Calculated properties

## C4MnNO5 in C2/c, #15
r²SCAN+rVV10 results
formation energy: -0.63 eV per atom

## Ge5H4O12 in P-1, #2
r²SCAN+rVV10 results
volume: 8.3 Å³ per atom

## Bi4KNb8Ta14 in P4/mmm, #123
DFT (r2SCAN) results
volume: 21.4 Å³ per atom

## As2MgSn in P-4m2, #115
r²SCANh results
volume: 27.3 Å³ per atom